Crystal; System; Theory; Remark; net Rh growth per cycle at 200 °C [atoms/nm²]
rhodium thermal ALD on Rh(111), metal precursor [RhCl(PF3)2]2, co-reactant B2H6; doses: 10 Pa for 2 s then 100 Pa for 10 s, with 5 s purges; a mean-field microkinetic model on optB88-vdW//rev-vdW-DF2 (worse than guessing on published processes); "this model missed its lab check; saturation is unsure, as dense layers rebuild the surface; unlimited, CVD-like growth from an endless supply of gas"; 74